{"formula": "Ca3 Li1 O5 Y1", "sg": "C2, no. 5", "xc": "HSE06 hybrid DFT", "calculated least direct gap [eV]": 5.50}
{"formula": "Hf3Mo2Si4", "sg": "P212121", "xc": "r2SCAN meta-GGA", "shear modulus [GPa]": 101, "Young's modulus [GPa]": 255}
{"formula": "In1 O4 Sb1", "sg": "P2/c, no. 13", "xc": "r2SCAN meta-GGA", "energy of formation [eV/atom]": -1.71}
{"formula": "LaCuSb2", "sg": "P4/nmm", "case": "(112) surface", "xc": "r2SCAN+rVV10", "surface energy [J/m2]": 0.99}
{"formula": "As8 Mo9 V1", "sg": "P4/m, no. 83", "case": "(120) slab", "xc": "DFT (PBEsol)", "surface energy [J/m2]": 1.59}
{"formula": "Ge1 Hf1 O4", "sg": "I-4, no. 82", "xc": "r2SCAN meta-GGA", "energy of formation [eV/atom]": -2.77}
{"formula": "3C-SiC", "sg": "F-43m", "case": "interstitial H", "xc": "r2SCAN, against HSE06's band edges", "defect's donor level, below the conduction-band bottom [eV]": 0.43, "defect's acceptor level, above the valence-band top [eV]": 1.80, "defect's deepest level, from the nearer band edge [eV]": 0.43, "formation energy of interstitial H⁺ at the valence-band top [eV]": 1.29}
{"formula": "alpha-SrAl2O4", "case": "neutral O vacancy (VO)", "xc": "r2SCAN meta-GGA", "change of the net moment by a vacancy [μB]": 0.00}
{"formula": "Na2 S3 Si1", "sg": "Cmc21, no. 36", "xc": "r2SCAN meta-GGA", "volume [Å³/atom]": 23.9}
{"formula": "Al3 As3 Ga1 Ge2 Sb1", "sg": "R3m, no. 160", "xc": "r2SCAN meta-GGA", "energy of formation [eV/atom]": -0.33}
{"formula": "Hg35CdO35(O3)", "sg": "P1", "xc": "the study of doping limits (r2SCAN, against HSE06's band edges)", "p-type doping limit above the valence-band top [eV]": 0.80, "n-type doping limit below the conduction-band bottom [eV]": 1.06, "lower doping limit [eV]": 0.80}
{"formula": "CsTi24O6N21", "sg": "P-31m", "xc": "r2SCAN meta-GGA", "net moment [μB/atom]": 0.00}
{"formula": "BaLaInTiO6", "sg": "R3", "xc": "r2SCAN meta-GGA", "net moment [μB/atom]": 0.00}
{"formula": "Ga11 Hf19 Os25", "sg": "I4, no. 79", "case": "neutral Ga vacancy (VGa), under gallium-rich conditions", "xc": "r2SCAN meta-GGA", "defect formation energy [eV]": 2.88}
{"formula": "Al3 Mg1 N4 Na1", "sg": "P-1, no. 2", "xc": "HSE06 hybrid DFT", "calculated band gap [eV]": 3.94}
{"formula": "Cu1 Ni2 S1 Si5 Y3", "sg": "Pmmn, no. 59", "xc": "r2SCAN meta-GGA", "energy of formation [eV/atom]": -0.96}